Computed values

Within LDA (VWN), SnZnCu2S4 (space group No. 40) is found to have a theoretical band-gap energy of 0.00 eV.